Simulation summary

* (010) Hf2O surface (Pnnm, no. 58), 8.5 Å thick film: HSE (remark: doubtful: it includes the strain energy of another functional's geometry) surface energy 2.82 J/m2
* Ti3CN2 (P4/nmm, no. 129), neutral Ti vacancy (next to 6 N), 48-atom supercell, referenced to the pure elements: MS-B86bl (remark: doubtful: it includes the strain energy of another functional's geometry) defect formation energy 3.24 eV
* YIr4Ga6, (001) film, about 9 Å thick (on the ordered crystal's own axes), with Al for the outermost Ga: vdW-DF2 work function 4.33 eV
* M-type lutetium orthotantalate (C2/c, no. 15): HSE computed widest gap near the Fermi level 5.747 eV, computed gap between filled and empty levels 5.747 eV
* AuLaAsH (P3m1, no. 156): r²SCAN+rVV10 volume 18.6 Å³/atom
* V3Ru4Zn (R-3m): r²SCAN energy of formation -0.38 eV/atom
* PbGe3 (P-4m2), neutral Pb interstitial, 32-atom cell, Ge-rich: LAK (remark: doubtful: it includes the strain energy of another functional's geometry) defect formation energy 3.09 eV
* Na3BS3 (sodium orthothioborate) (C2/c, no. 15), As dopant on a S site (site 2 of 2), 1 out of 12: HLE16 computed widest gap near the Fermi level 1.568 eV, computed gap between filled and empty levels 1.568 eV
* (100) Al2Ga3P5 surface (C2, no. 5), 8.6 Å thick film: GGA-PBEsol surface energy 1.31 J/m2
* GdPd2In (Fm-3m), Y substituting for Gd, 1 in 8: GGA-PBEsol density of states within about 0.4 eV of the Fermi level 0.585 states/eV per atom, spin polarisation near the Fermi level -3.42 %, net spin moment of the cell 50.05 μB, largest spin moment on one atom 6.995 μB
* AlGaFe2 (Pm-3m, no. 221), neutral Al vacancy (site 2 of 2), 32-site supercell: PBEsol+DMFT largest lasting moment of a d shell in the paramagnet 1.748 μB, largest instantaneous moment of a d shell 2.300 μB
* ScAsS (P4/nmm): r²SCAN+D3(BJ) computed gap between filled and empty levels 0.000 eV
* La2Cu2O5 (Pbam): PBEsol+DMFT largest lasting moment of a d shell in the paramagnet 0.777 μB, largest instantaneous moment of a d shell 0.920 μB
* Al6Zn2Sr (P4/mmm, no. 123), neutral Zn vacancy, 36-atom supercell, referenced to the pure elements: SevenNet-0 (machine-learned potential) defect formation energy 0.65 eV
* Cd2Ba4As3P (Cm, no. 8): HSE density 5.305 g/cm³, mean distance to the nearest neighbour 2.961 Å, lattice constant a 15.14 Å, lattice constant b 6.681 Å, lattice constant c 7.199 Å, β of the conventional cell 117.7 °
* RbNa5As2 (Immm), (010) surface, 4.5 Å film: HSE mean distance to the nearest neighbour 2.999 Å, distance between the film's outermost nuclei 3.016 Å, shortest distance between two atoms 2.842 Å
* Sn3La5Br (P6_3/mcm, no. 193): HSE density of states within about 0.4 eV of the Fermi level 0.659 states/eV per atom
* (100) TlLi2AsS4 surface (I-42m, no. 121), 16.5 Å thick film: r²SCAN+SOC (remark: doubtful: it includes the strain energy of another functional's geometry) surface energy 0.29 J/m2
* AlCuPt (P-3m1, no. 164), Pd dopant on a Pt site, 1 out of 12: r²SCAN density of states within about 0.4 eV of the Fermi level 0.324 states/eV per atom
* (10-10) In3PdRu2Sc3 surface (P-62m, no. 189), 13.2 Å thick film: optB88-vdW (remark: doubtful: it includes the strain energy of another functional's geometry) surface energy 1.36 J/m2
* MnYGe, (001) surface slab, ≈14-Å-thick layer with the outermost Y substituted by Ga, indices in the ordered crystal's lattice basis: HISS (remark: doubtful) work function 4.74 eV
* CuZr2As4 (P-4m2, no. 115): AM05 density of states within about 0.4 eV of the Fermi level 0.276 states/eV per atom
* CuBa2TeO6 (I4/mmm, no. 139): r²SCAN (remark: doubtful: two programs disagree under PBEsol) lattice constant a 5.601 Å, lattice constant c 8.674 Å
* (101) In2MgPo4 surface (I-42m, no. 121), 5.7 Å thick film: r²SCAN ionization energy 5.41 eV
* Al2Ti2Ag3Co (C222, no. 21): TASK reflectance at 589 nm 51.57 %, refractive index at 589 nm 3.243, extinction coefficient at 589 nm 2.964, refractive index at 193 nm 1.622, extinction coefficient at 193 nm 2.128
* (100) tetragonal copper cadmium germanium selenide surface, 8.6 Å thick film: r²SCAN surface energy 0.72 J/m2
* (100) InZn2AuLa surface (I-4m2, no. 119), 6.5 Å thick film: r²SCAN surface energy 1.03 J/m2
* BaSr2Ag3O6 (C2/m): r²SCAN density of states within about 0.4 eV of the Fermi level 0.159 states/eV per atom, shear modulus (Hill average) 51.68 GPa, Young's modulus (Hill average) 132.4 GPa, energy of mixing from SrAgO2 and BaAgO2 in the P4/mmm structure 7.588 meV/atom, Poisson's ratio (Hill average) 0.281, longitudinal speed of sound in a polycrystal 5.089 km/s
* PbIn3Ru2 (Fmmm, no. 69): HSE computed band gap 0.00 eV
* BiAg5Te6 (C2/m, no. 12), neutral Te antisite on the Ag site (site 1 of 3), 36-site supercell: GGA-PBEsol density of states within about 0.4 eV of the Fermi level 0.459 states/eV per atom
* VNb2TaC2 (P3m1, no. 156): MACE-MPA-0 (machine-learned potential) shear modulus (Hill average) 94.33 GPa, Young's modulus (Hill average) 250.9 GPa, elastic constant C11 422.7 GPa, elastic constant C12 162.9 GPa, elastic constant C13 155.2 GPa, elastic constant C33 418.9 GPa
* (0001) InZr3 surface (P6_3/mmc, no. 194), 10.3 Å thick film: MACE-MPA-0 (machine-learned potential) surface energy 1.37 J/m2